Calculated properties

Q: What does ωB97M-V/SMD//B3LYP-D4 with no outer waters give for V(OH)(H2O)5⁺ (aq) (octahedral structure, 2S + 1 = 4)?
A: The intrinsic atomic orbital (IAO) charge of the V atom is 1.13 e, the mean IAO fragment charge per aquo ligand is 0.12 e, the net IAO charge on coordinated hydroxide is -0.75 e, the IAO charge on the most positive H is 0.431 e and the electron spin population at the vanadium centre is 2.94.

Task: estimate the ωB97M-V/SMD//B3LYP-D4 with no outer waters result for the neutral complex [VO(C6H5O2)(OH)2] in water (tetrahedral, singlet, ligand bound by 1 phenolic O, protonated at phenolic O; ligand, in any protonation state: catecholate).
Answer: intrinsic atomic orbital (IAO) charge of the V atom 1.50 e, intrinsic atomic orbital charge on the catecholate ligand -0.35 e, partial charge of the oxo oxygen in the intrinsic atomic orbital basis -0.50 e, IAO charge per coordinated OH group (avg.) -0.33 e and IAO charge on the most positive H 0.429 e